{"formula": "layered perovskite lanthanum dititanate", "sg": "P21, monoclinic", "case": "positive charge carriers (holes)", "xc": "HSE06 + spin-orbit coupling", "remark": "The holes are so heavy that they may hop rather than move in bands, which the calculation assumes", "S at carrier concentration 1e+18 cm⁻³ and T = 600 K [μV/K]": 770, "S at carrier concentration 1e+19 cm⁻³ and T = 600 K [μV/K]": 572, "S at carrier concentration 1e+20 cm⁻³ and T = 600 K [μV/K]": 374, "S at carrier concentration 1e+21 cm⁻³ and T = 600 K [μV/K]": 181}
{"formula": "GeIr2Se5", "sg": "P2/m", "case": "electrons", "xc": "r2SCAN + spin-orbit coupling", "remark": "The undoped crystal's own electrons and holes change the coefficient by 10 μV/K or more up to 10¹⁸ per cm³ at 600 K and up to 10¹⁹ at 900 K, and the second set's often at heavier doping and lower temperature too. Those values hang on the gap, and on giving electrons and holes the same relaxation time. r2SCAN usually makes a gap too narrow. HSE06 gives these bands a gap of 1.30 eV", "S at carrier concentration 1e+18 cm⁻³ and T = 600 K [μV/K]": -584, "S at carrier concentration 1e+19 cm⁻³ and T = 600 K [μV/K]": -396, "S at carrier concentration 1e+20 cm⁻³ and T = 600 K [μV/K]": -201, "S at carrier concentration 1e+21 cm⁻³ and T = 600 K [μV/K]": -63}
{"formula": "Ba4BiAsO", "sg": "I4mm, tetragonal", "case": "free carriers (electrons)", "xc": "r2SCAN + spin-orbit coupling", "remark": "The undoped crystal's own electrons and holes change the coefficient by 10 μV/K or more up to 10¹⁸ per cm³ at 600 K and up to 10¹⁹ at 900 K, and the second set's often at heavier doping and lower temperature too. Those values hang on the gap, and on giving electrons and holes the same relaxation time. r2SCAN usually makes a gap too narrow. HSE06 gives these bands a gap of 0.70 eV", "S at carrier concentration 1e+18 cm⁻³ and T = 600 K [μV/K]": -431, "S at carrier concentration 1e+19 cm⁻³ and T = 600 K [μV/K]": -250, "S at carrier concentration 1e+20 cm⁻³ and T = 600 K [μV/K]": -104, "S at carrier concentration 1e+21 cm⁻³ and T = 600 K [μV/K]": -64}
{"formula": "alpha-uranium tetrafluoride oxide", "case": "free carriers (electrons)", "xc": "HSE06 + spin-orbit coupling", "remark": "The electrons are so heavy that they may hop rather than move in bands, which the calculation assumes", "S at carrier concentration 1e+18 cm⁻³ and T = 600 K [μV/K]": -854, "S at carrier concentration 1e+19 cm⁻³ and T = 600 K [μV/K]": -655, "S at carrier concentration 1e+20 cm⁻³ and T = 600 K [μV/K]": -457, "S at carrier concentration 1e+21 cm⁻³ and T = 600 K [μV/K]": -259}
{"formula": "erbium pyrosilicate", "sg": "C2/m, monoclinic", "case": "positive charge carriers (holes)", "xc": "r2SCAN + spin-orbit coupling", "S at carrier concentration 1e+18 cm⁻³ and T = 600 K [μV/K]": 797, "S at carrier concentration 1e+19 cm⁻³ and T = 600 K [μV/K]": 598, "S at carrier concentration 1e+20 cm⁻³ and T = 600 K [μV/K]": 401, "S at carrier concentration 1e+21 cm⁻³ and T = 600 K [μV/K]": 214}
{"formula": "Tl4GeS4", "sg": "Cc, monoclinic", "case": "positive charge carriers (holes)", "xc": "HSE06 + spin-orbit coupling", "S at carrier concentration 1e+18 cm⁻³ and T = 600 K [μV/K]": 715, "S at carrier concentration 1e+19 cm⁻³ and T = 600 K [μV/K]": 517, "S at carrier concentration 1e+20 cm⁻³ and T = 600 K [μV/K]": 318, "S at carrier concentration 1e+21 cm⁻³ and T = 600 K [μV/K]": 113}
{"formula": "Rb3Er(PO4)2", "sg": "P-3m1", "case": "holes", "xc": "DFT-HSE06", "remark": "The holes are so heavy that they may hop rather than move in bands, which the calculation assumes", "S at carrier concentration 1e+18 cm⁻³ and T = 600 K [μV/K]": 839, "S at carrier concentration 1e+19 cm⁻³ and T = 600 K [μV/K]": 640, "S at carrier concentration 1e+20 cm⁻³ and T = 600 K [μV/K]": 442, "S at carrier concentration 1e+21 cm⁻³ and T = 600 K [μV/K]": 242}
{"formula": "Rb2U3O8(TeO3)2", "sg": "P-1, triclinic", "case": "positive charge carriers (holes)", "xc": "HSE06 + spin-orbit coupling", "S at carrier concentration 1e+18 cm⁻³ and T = 600 K [μV/K]": 698, "S at carrier concentration 1e+19 cm⁻³ and T = 600 K [μV/K]": 500, "S at carrier concentration 1e+20 cm⁻³ and T = 600 K [μV/K]": 302, "S at carrier concentration 1e+21 cm⁻³ and T = 600 K [μV/K]": 104}
{"formula": "Ag3P11", "sg": "Cm", "case": "electrons", "xc": "r2SCAN + spin-orbit coupling", "remark": "The undoped crystal's own electrons and holes change the coefficient by 10 μV/K or more up to 10¹⁸ per cm³ at 900 K, and the second set's often at heavier doping and lower temperature too. Those values hang on the gap, and on giving electrons and holes the same relaxation time. r2SCAN usually makes a gap too narrow. HSE06 gives these bands a gap of 1.44 eV", "S at carrier concentration 1e+18 cm⁻³ and T = 600 K [μV/K]": -654, "S at carrier concentration 1e+19 cm⁻³ and T = 600 K [μV/K]": -456, "S at carrier concentration 1e+20 cm⁻³ and T = 600 K [μV/K]": -262, "S at carrier concentration 1e+21 cm⁻³ and T = 600 K [μV/K]": -92}
{"formula": "Na5NpO6", "sg": "C2/m, monoclinic", "case": "positive charge carriers (holes)", "xc": "r2SCAN + spin-orbit coupling", "remark": "The undoped crystal's own electrons and holes change the coefficient by 10 μV/K or more up to 10¹⁹ per cm³ at 900 K, and the second set's often at heavier doping and lower temperature too. Those values hang on the gap, and on giving electrons and holes the same relaxation time. r2SCAN usually makes a gap too narrow. HSE06 gives these bands a gap of 2.94 eV; The holes are so heavy that they may hop rather than move in bands, which the calculation assumes", "S at carrier concentration 1e+18 cm⁻³ and T = 600 K [μV/K]": 850, "S at carrier concentration 1e+19 cm⁻³ and T = 600 K [μV/K]": 651, "S at carrier concentration 1e+20 cm⁻³ and T = 600 K [μV/K]": 453, "S at carrier concentration 1e+21 cm⁻³ and T = 600 K [μV/K]": 253}
{"formula": "Na3Bi", "sg": "Fm-3m", "case": "electrons", "xc": "HSE06 + spin-orbit coupling", "S at carrier concentration 1e+18 cm⁻³ and T = 600 K [μV/K]": -72, "S at carrier concentration 1e+19 cm⁻³ and T = 600 K [μV/K]": -98, "S at carrier concentration 1e+20 cm⁻³ and T = 600 K [μV/K]": -99}
{"formula": "orthorhombic SrSnO3", "sg": "Pnma", "case": "electrons", "xc": "HSE06 + spin-orbit coupling", "S at carrier concentration 1e+18 cm⁻³ and T = 600 K [μV/K]": -444, "S at carrier concentration 1e+19 cm⁻³ and T = 600 K [μV/K]": -250, "S at carrier concentration 1e+20 cm⁻³ and T = 600 K [μV/K]": -91}